- pyrochlore gadolinium iridate, point defect $\mathrm{V_{Ir}}^{0}$, 44-atom cell: r2SCAN meta-GGA average DOS within approximately ±0.4 eV of the Fermi level 0.250 states/eV per atom, spin polarization ratio near the Fermi energy -36.06 %, total spin moment per cell 64.35 Bohr magnetons, maximum local spin moment 6.921 Bohr magnetons
- tetragonal CdHgSiSe$_4$ (I$\bar{4}$, #82): WC volume 25 A^3/atom
- WSTe (F-43m), Cl substituting for S, 1 in 16: r2SCAN+D3(BJ)-ATM (remark: doubtful: the cells may differ in a second way, such as a distortion that only some of them made, so their differences needn't come from the stated change) average DOS within approximately ±0.4 eV of the Fermi level 0.610 states/eV per atom
- monoclinic Na$_4$TaNb$_3$Se$_6$Te$_2$ (Cm, #8): DFT (PBEsol) (remark: doubtful) electron band mass 0.51 m_e
- NiCu3 (C2/m), neutral He interstitial, 32-atom cell: DFT (PBEsol) (remark: doubtful: it relaxed to a cell whose proportions differ from the given one's by over 8%) average DOS within approximately ±0.4 eV of the Fermi level 0.476 states/eV per atom
- tetragonal W$_2$B (ditungsten boride) (I4/mcm, #140), point defect $\mathrm{Al_{W}}$, 1 in 16: HSE06 hybrid DFT average DOS within approximately ±0.4 eV of the Fermi level 0.365 states/eV per atom
- tetragonal Sc$_2$TiGa$_9$ (P4/mmm, #123), point defect $\mathrm{Ti_{Ga}}^{0}$ (site 3 of 4), 24-atom cell, from the pure elements: HSE06 hybrid DFT (remark: doubtful: it includes the strain energy of another functional's geometry) formation energy E$_f$ 0.4 eV
- tetragonal RuZnSn$_4$ (I4/mcm, #140), point defect $\mathrm{V_{Sn}}^{0}$, 24-atom cell, from the pure elements: r2SCAN meta-GGA formation energy E$_f$ 0.8 eV
- α-As2Te3 (C2/m): DFT-LDA calculated largest E$_g$ near the Fermi energy 0.434 eV, calculated electronic gap between occupied and empty levels 0.434 eV [observed: band gap = 1.0 eV (monoclinic, 0 K)]
- tetragonal Zr$_3$In (I4/mmm, #139), point defect $\mathrm{In_{Zr}}^{0}$ (site 1 of 2), 36-atom cell: DFT (PBEsol) average DOS within approximately ±0.4 eV of the Fermi level 0.941 states/eV per atom
- monoclinic Y$_3$Ru$_2$Ge$_4$ (C2/m, #12), (0 1 0) surface plane, 8.6 Å film: DFT (PBEsol) surface energy σ 1.7 J m⁻²
- Pt4CuGa (C2/m): PET-MAD-S 1.6 (machine-learned potential) ΔE$_f$ -0.3 eV per atom
- Fe3CoPtNi (P4mm), (110) surface, 5.6 Å film: DFT (PBEsol) nearest-neighbor distance averaged over all atoms 2.426 Å, film thickness measured between the outermost atomic centers 3.975 Å, separation of the closest pair of atoms 2.316 Å
- orthorhombic Rb$_2$Pt$_3$S$_4$ (Fmmm, #69), point defect $\mathrm{H_{i}}^{0}$, 36-atom cell, from the pure elements: AM05 (remark: doubtful: it includes the strain energy of another functional's geometry) formation energy E$_f$ 1.5 eV
- Mg6CoNiO8 (P4/mmm), neutral Mg vacancy (site 3 of 3), 32-atom cell: PBEsol+DMFT largest paramagnetic-state d-shell local moment at long times 3.775 Bohr magnetons, largest unscreened (instantaneous) d-shell local moment 3.801 Bohr magnetons
- orthorhombic MnB (manganese monoboride) (Cmcm, #63), (1 0 0) surface plane, 4.4 Å film: SOGGA calculated band gap 0.0 eV [observed: bulk MnB (Pnma): band gap = 0 eV (a metal, no gap)]